Calculated properties

Formula	Symmetry	Theory	Result
MgHfB4	Immm	r2SCAN meta-GGA	shear modulus 189 GPa; Young's modulus 433 GPa
LiReN2	P63/mmc	r2SCAN meta-GGA	volume 9.2 Å³/atom